Calculated properties

Task: estimate the DFT-r2SCAN result for Sn substituting for W in amorphous Ta₄₀W₃₅Si₂₅ (averaged over sites) (remark: a learned potential made the glass).
Answer: Bader charge of Sn -0.26 e, Bader volume of Sn 18.6 Å³, magnetic moment of Sn 0 μB and distance from Sn to its nearest atom 2.60 Å